Calculated properties

| compound | space group | theory | u_rms(Ag) along a at 298 K [Å] | root-mean-square displacement of silver atoms along b at 298 K [Å] | root mean square atomic displacement (Ag, ∥ c, 298 K) [Å] | u_rms(La) along a at 298 K [Å] | root-mean-square displacement of lanthanum atoms along b at 298 K [Å] | root mean square atomic displacement (La, ∥ c, 298 K) [Å] |
|---|---|---|---|---|---|---|---|---|
| LaAgTe2 | P21/c | r²SCAN+rVV10 | 0.135 | 0.140 | 0.139 | 0.114 | 0.098 | 0.104 |